diamond cubic silicon in #227, C–Ga complex (C_i–Ga_Si), charge 0, spin 1/2, about C2v symmetry, nucleus: Si with 4 Si at 2.35 to 2.36 Å, 8.95 Å from the atom with the most spin, mean of 4 alike | PBEsol on HSE06 geometries (remark: rough, as it's sensitive to the k-mesh; the isotropic part lacks core polarization) | isotropic ²⁹Si hyperfine coupling a -5.98 MHz | axial ²⁹Si hyperfine coupling b (A∥ = a + 2b) -0.21 MHz
4H-silicon carbide, H–C complex (H_i–C_i), 4H polytype, charge 0, spin 1/2, about Cs symmetry, nucleus: Si with 4 C at 1.77 to 1.89 Å, 1.77 Å from the atom with the most spin | PBEsol on HSE06 geometries (remark: the isotropic part lacks core polarization) | isotropic ²⁹Si hyperfine coupling a 22.0 MHz | axial ²⁹Si hyperfine coupling b (A∥ = a + 2b) 0.50 MHz
alpha-quartz silica in #154, Mg–B complex (MgSi–BSi), charge 0, spin 1/2, about C1 symmetry, nucleus: Si with 4 O at 1.57 to 1.66 Å, 4.27 Å from the atom with the most spin | PBEsol on HSE06 geometries (remark: the isotropic part lacks core polarization) | isotropic ²⁹Si hyperfine coupling a -1.20 MHz | axial ²⁹Si hyperfine coupling b (A∥ = a + 2b) -0.30 MHz
beta-silicon nitride, Pt substitutional on Si (PtSi), charge -3, spin 1/2, about C1 symmetry, nucleus: Si with 4 N at 1.70 to 1.76 Å, 2.84 Å from the atom with the most spin | r2SCAN on HSE06 geometries (remark: the isotropic part lacks core polarization) | isotropic ²⁹Si hyperfine coupling a 5.27 MHz | axial ²⁹Si hyperfine coupling b (A∥ = a + 2b) -0.44 MHz